First-principles data

crystal	case	theory	remark	thermodynamically stable charge state across the entire band gap of Ge [e]
near-interface O dangling-bond defect backed by a single Ge, for GeO2 on Ge(111)	5.3 angstroms inside the GeO2 (amorphous) from interface 2	r²SCAN	one site in one model; shallow levels aren't counted	-1